DFT results

r2SCAN-D4//ωB97X-D3(BJ) run on appearance of F⁺ from gaseous SiF3(NiPr2) under electron impact (co-products: SiF2(NiPr2) + 2 e⁻) (remark: not checked against measurements) finished: thermochemical reaction threshold ΔE(0 K) = 24.35 eV
B2GP-PLYP-D3(BJ)//ωB97X-D3(BJ) run on gas-phase dissociative ionization e⁻ + Mo(CO)2(PMe3) → Mo(CO)2 + PMe3⁺ + 2 e⁻ (remark: not checked against measurements; a ground state's spin is unsure) finished: thermochemical reaction threshold ΔE(0 K) = 10.50 eV